According to HSE06, the oxygen vacancy complexed with 2 F in the vicinity of the interface of amorphous Al2O3 with bixbyite-type In2O3(001) (1.2 Å into the amorphous Al2O3 from interface 1) (remark: one site in one model; shallow levels aren't counted) has a stable defect charge q over the entire band gap of bixbyite-type In2O3 of 0.00 e.